AgNbO3 in the hexagonal 4H structure, stress-free, space group Ama2 / r2SCAN+rVV10 (remark: not checked against measurements; the 4H hexagonal cell's phonons weren't tested) / mean silver–ligand distance 2.248 Å / effective coordination number of Ag 3.2 / mean niobium–ligand distance 1.989 Å / effective coordination number of Nb 5.9